Calculated properties

Formula  Symmetry  Case  experimental value  Theory  Result
InGaNAs  I212121  -  -  PBE  mass density 5.848 g cm⁻³; avg. NN distance rNN 2.210 Å; a-axis length 5.374 Å; b-axis lattice constant 5.423 Å; lattice constant c 10.66 Å; average N-site bond length (4 nearest neighbors) 2.187 Å
WNbO5  Amm2  -  -  PBEsol  mass density 6.285 g cm⁻³; avg. NN distance rNN 1.915 Å; a-axis length 3.826 Å; b-axis lattice constant 3.807 Å; lattice constant c 12.94 Å; average Nb-site bond length (5 nearest neighbors) 1.943 Å
AuIn5S8  F-43m  -  -  PBEsol  mass density 5.424 g cm⁻³; avg. NN distance rNN 2.505 Å; a-axis length 10.80 Å; average Au-site bond length (4 nearest neighbors) 2.444 Å
Ta2CAl  R-3m  -  Ta2CAl (P63/mmc): density 11.46 g/cm³  PBEsol  mass density 11.52 g cm⁻³; avg. NN distance rNN 2.344 Å; a-axis length 3.080 Å; lattice constant c 21.11 Å; average Al-site bond length (12 nearest neighbors) 2.991 Å
CuGeP2  I-42d  -  -  PBE  mass density 4.263 g cm⁻³; avg. NN distance rNN 2.300 Å; a-axis length 5.390 Å; lattice constant c 10.63 Å; average Ge-site bond length (4 nearest neighbors) 2.371 Å
NbSi3C3Sn  P3m1  -  -  rev-vdW-DF2  mass density 5.135 g cm⁻³; avg. NN distance rNN 2.027 Å; a-axis length 3.091 Å; lattice constant c 12.97 Å; average distance from the Nb site to its first coordination shell 2.688 Å
GeGa2Sb2Te7  P-3m1  -  -  rev-vdW-DF2  mass density 6.426 g cm⁻³; avg. NN distance rNN 2.925 Å; a-axis length 4.186 Å; lattice constant c 22.97 Å; average Ga-site bond length (6 nearest neighbors) 2.907 Å
ZnLi2Ge  Cmcm  -  ZnLi2Ge (low-temperature β, Li2ZnSi type, P-3m1): density 3.77 g/cm³ (X-ray density, X-ray diffraction)  PBE  mass density 3.718 g cm⁻³; avg. NN distance rNN 2.603 Å; a-axis length 7.958 Å; b-axis lattice constant 6.763 Å; lattice constant c 5.042 Å; average Li-site bond length (13 nearest neighbors) 2.991 Å
lithium manganese(III) oxide (LiMnO2)  P-1  -  LiMnO2 (orthorhombic, Pmmn): density 4.2 g/cm³  PBE  mass density 4.117 g cm⁻³; avg. NN distance rNN 1.958 Å; a-axis length 2.799 Å; b-axis lattice constant 3.104 Å; lattice constant c 5.070 Å; average Li-site bond length (6 nearest neighbors) 2.169 Å
Zr2Rb2O5  P4/mmm  -  -  PBE  mass density 4.669 g cm⁻³; avg. NN distance rNN 2.256 Å; a-axis length 4.097 Å; lattice constant c 9.185 Å; average Zr-site bond length (5 nearest neighbors) 2.077 Å
ordered Ta0.2Nb0.8P  P-6m2  -  -  PBE  mass density 7.343 g cm⁻³; avg. NN distance rNN 2.544 Å; a-axis length 3.328 Å; lattice constant c 16.68 Å; average P-site bond length (6 nearest neighbors) 2.544 Å
Ga3AlN3Sb  P3m1  -  -  PBEsol  mass density 5.622 g cm⁻³; avg. NN distance rNN 2.027 Å; a-axis length 3.155 Å; lattice constant c 13.70 Å; average N-site bond length (4 nearest neighbors) 1.939 Å
ordered Si0.5Ge0.5O2  Pmn2_1  -  -  PBEsol  mass density 5.281 g cm⁻³; avg. NN distance rNN 1.814 Å; a-axis length 2.785 Å; b-axis lattice constant 8.649 Å; lattice constant c 4.301 Å; average Si-site bond length (6 nearest neighbors) 1.803 Å
GaSi3  Fm-3m  -  -  PBE  mass density 4.082 g cm⁻³; avg. NN distance rNN 2.730 Å; a-axis length 6.304 Å; average Si-site bond length (8 nearest neighbors) 2.730 Å
zincblende zinc telluride  -  under biaxial strain of -0.75% in the (001) plane  unstrained ZnTe (F-43m): density 5.65 g/cm³  PBE  mass density 5.465 g cm⁻³; avg. NN distance rNN 2.671 Å; min. Te–1NN distance 2.671 Å; maximum first-shell Te–neighbour separation r_max 2.671 Å; εzz (z normal to the (001) plane) 0.796 %
rubidium hexachloroplumbate (Rb2PbCl6)  Fm-3m  -  a = 10.2 Å (K2PtCl6 type)  r2SCAN  mass density 3.620 g cm⁻³; avg. NN distance rNN 2.782 Å; a-axis length 10.27 Å; average Pb-site bond length (6 nearest neighbors) 2.539 Å